Calculated properties

At the r2SCAN level, the (100) surface of NaLiRh₅CuAu₄In₂₀ in Cm, #8 (remark: on the NaRhAuIn4 side of (100), with the saddle 0.03 eV below the gas) shows a barrier to splitting gaseous CO2 in r2SCAN of 0.00 eV.